First-principles data

Crystal; Symmetry; Functional; Remark; Energy of mixing from V2MoNi and V2WNi in the P4/mmm structure [meV/atom]
V8Mo3WNi4; I4/mmm, no. 139; hybrid DFT (HSE06); doubtful: the cell and its end members may not have kept one structure; 1.234